At the DFT-HSE06 level, Zr replacing Si in alpha-silicon nitride (6c Wyckoff site, 4 N neighbors, mean distance 1.74 Å) shows a photoluminescence linewidth at 300 K for recombination of a valence-band hole with the defect in charge state -1 of 0.67 eV.